## LiAgAl2S4 in I-4, neutral Al vacancy (site 2 of 2), 32-atom cell, from the pure elements
r2SCAN+D3(BJ) results
formation energy E_f: 7.01 eV

## Ti4ZnGe7 in I-4m2, tetragonal, neutral Ge_Ti (10-fold site), 48-atom cell, μi = μi(pure element)
r2SCAN meta-GGA results
formation energy E_f: 4.12 eV

## Zn3Ga3Al in R-3, rhombohedral, neutral He_i, 28-atom cell, μi = μi(pure element)
PBEsol+D3(BJ) results
remark: doubtful: it includes the strain energy of another functional's geometry
formation energy E_f: 1.97 eV

## AgRhGeS4 in Imma, neutral S-on-Ge antisite, 28-atom cell, from the pure elements
DFT (PBEsol) results
formation energy E_f: 2.46 eV

## molybdenum nitride trichloride in P-1, triclinic, neutral Va_N (site 2 of 2), 40-atom cell, μi = μi(pure element)
rVV10 results
formation energy E_f: 0.96 eV

## InAlPSb in P3m1, trigonal, neutral Al_i, 36-atom cell, μi = μi(pure element)
HSE06 hybrid DFT results
remark: doubtful: it includes the strain energy of another functional's geometry
formation energy E_f: 2.08 eV

## Pb4SnS5 in C2/m, monoclinic, neutral Sn_Pb (site 1 of 2), 30-atom cell, μi = μi(pure element)
HSE06 hybrid DFT results
remark: doubtful: it includes the strain energy of another functional's geometry
formation energy E_f: 0.51 eV

## CrPd6Sn in P4/mmm, tetragonal, neutral Va_Pd (next to 8 Pd and 4 Sn), 32-atom cell, μi = μi(pure element)
MACE-MPA-0 (machine-learned potential) results
formation energy E_f: 0.91 eV

## ScRu6P4 in P-6m2, neutral Ru vacancy (11-fold site), 33-atom cell, from the pure elements
r2SCAN meta-GGA results
formation energy E_f: 1.50 eV

## TiSn2PtS8 in P2/m, monoclinic, neutral S_Sn (site 1 of 2), 24-atom cell, μi = μi(pure element)
HSE06+D3(BJ) results
remark: doubtful: it includes the strain energy of another functional's geometry
formation energy E_f: 3.70 eV

## Nb2BGe in P63/mmc, hexagonal, neutral Va_Nb, 32-atom cell, μi = μi(pure element)
SCAN results
remark: doubtful: it includes the strain energy of another functional's geometry
formation energy E_f: 4.75 eV

## Hf2Zr2NbS10 in P-3m1, neutral S-on-Zr antisite, 45-atom cell, from the pure elements
rVV10 results
formation energy E_f: 6.14 eV

## YAg4Al8 in C2/m, monoclinic, neutral Va_Al (14-fold site), 26-atom cell, μi = μi(pure element)
r2SCAN meta-GGA results
formation energy E_f: 0.43 eV

## HfCrRuAl in F-43m, cubic, neutral Va_Ru, 32-atom cell, μi = μi(pure element)
DFT (PBEsol) results
formation energy E_f: 3.23 eV

## Ta2NbIr in P42/mmc, tetragonal, neutral Va_Nb, 32-atom cell, μi = μi(pure element)
PET-OMat-S (machine-learned potential) results
formation energy E_f: 3.01 eV

## PdAu2Ag5 in Pbam, orthorhombic, neutral Au_Pd, 32-atom cell, μi = μi(pure element)
HSE06 hybrid DFT results
remark: doubtful: it includes the strain energy of another functional's geometry
formation energy E_f: 0.41 eV

## TlAsTe2 in R3m, rhombohedral, neutral As_Te (site 2 of 2), 28-atom cell, μi = μi(pure element)
DFT (PBEsol) results
formation energy E_f: 0.66 eV

## PtAu2 in I4/mmm, tetragonal, neutral Pt_i, Au-rich environment, 27 atoms per supercell
AM05 results
remark: doubtful: it includes the strain energy of another functional's geometry
formation energy E_f: 5.15 eV

## BaMnFeAs2 in I-4m2, tetragonal, neutral Va_Fe, 25-atom cell, μi = μi(pure element)
r2SCAN+rVV10 results
remark: doubtful: it includes the strain energy of another functional's geometry
formation energy E_f: -0.02 eV

## TiHf2NbC4 in P2/m, neutral H interstitial, 32-atom cell, from the pure elements
TM results
remark: doubtful: it includes the strain energy of another functional's geometry
formation energy E_f: 1.13 eV

## CrN2 in P-6m2, neutral Cr vacancy, 36-atom cell, N-rich
DFT-LDA results
remark: doubtful: it includes the strain energy of another functional's geometry
formation energy E_f: 4.40 eV

## YCu2Ga2 in I4/mmm, tetragonal, neutral Y_Ga, 25-atom cell, μi = μi(pure element)
DFT-LDA results
remark: doubtful: it includes the strain energy of another functional's geometry
formation energy E_f: 1.44 eV

## W7MoN8 in P2, monoclinic, neutral Va_W (site 3 of 4), 32-atom cell, μi = μi(pure element)
r2SCAN+SOC results
remark: doubtful: it includes the strain energy of another functional's geometry
formation energy E_f: -2.80 eV

## Zr2Ti2VN5 in I4mm, tetragonal, neutral vanadium-on-Zr antisite defect (site 1 of 2), 50-atom cell, μi = μi(pure element)
MACE-MPA-0 (machine-learned potential) results
formation energy E_f: 1.18 eV